{"compound": "SnSiGe2", "space_group": "Fmm2", "system": "+1% biaxial strain in the (001) plane", "method": "PBEsol", "distance from silicon to the furthest atom in its first coordination sphere [angstrom]": 2.571, "strain along the (001) plane normal [%]": -0.860}
{"compound": "Li16Ta2N8O", "space_group": "R-3", "system": "-1.5% (0001) biaxial strain", "method": "PBE", "mean atomic volume [Å³ per atom]": 9.6}